V6FeIr (Amm2) by r2SCAN meta-GGA -> E_form -0.27 eV per atom
Sr6HoSc(BO3)6 (R-3) by r2SCAN meta-GGA -> E_form -3.20 eV per atom